First-principles data

Calculations on Mn3Ir(10-10) (P63/mmc, No. 194) (13.4-Å-thick slab) with WC (remark: doubtful) yield a D(E) averaged from about 0.2 eV below to about 0.2 eV above E_F of 1.016 states/eV per atom. With r2SCAN+D3(BJ), we obtain for the (0001) surface of Lu (P63/mmc) (10.7 Å film) a D(E) averaged from about 0.2 eV below to about 0.2 eV above E_F of 2.143 states/eV per atom. Calculations on PdNiSi2 (Pmn21, No. 31) with AM05 yield a D(E) averaged from about 0.2 eV below to about 0.2 eV above E_F of 0.292 states/eV per atom. With PBEsol, we obtain for CoNi2Si6(100) (I4/mmm, No. 139) (7.6-Å-thick slab) a D(E) averaged from about 0.2 eV below to about 0.2 eV above E_F of 0.283 states/eV per atom.